First-principles data

Q: What does DFT (r2SCAN) give for CrV7 [I4/mmm]?
A: The formation energy is 0.02 eV/atom.